First-principles data

r²SCAN+rVV10 run on C96H54 model of a-C:H at 36 at% H, reaction C=C + HF → C(F)-CH of one molecule with one C=C bond, at one 1.34 Å bond picked as typical, with the attacked C bonded to 3 C, and the double bond's other C to 1 H and 2 C at angles of 118° and 118° to the bond, in the product (remark: the glass is a bond-switching model) finished: Bader charge on C at the site of attack = 0.48 e, Bader charge of the double bond's other C = 0.06 e, Bader charge q of the F from the incoming molecule = -0.67 e, Bader charge on the transferred H atom = 0.00 e